Tl2TeS4 (P2_1/c) by HSE -> calculated E_gap 1.4 eV
rutile germanium oxide by r2SCANh -> calculated E_gap 3.7 eV; vs experiment: band gap 4.68 eV (rutile)
BaRh3As2 (C2/m) by r²SCAN -> calculated E_gap 0.0 eV
ilmenite-type zinc metatitanate by DD-r2SCANH with spin-orbit coupling -> calculated E_gap 5.2 eV; vs experiment: band gap 3.1 eV